DFT results

polar orthorhombic HfO2 (Pca21, #29), Zr dopant on a Hf site neighboring a N dopant on an O site (Zr_Hf–N_O), charge 0, spin 1/2, on the O site with 3 Hf at a mean 2.10 Å, about C1 symmetry, nucleus: O with 4 Hf at 2.12 to 2.26 Å, 2.8 Å from the atom with the most spin; r2SCAN on HSE06 geometries (remark: the electron may be partly the host's own); ¹⁷O quadrupolar coupling constant CQ: -1.15 MHz; net unpaired spin inside the atomic Voronoi polyhedron: 0.027 electrons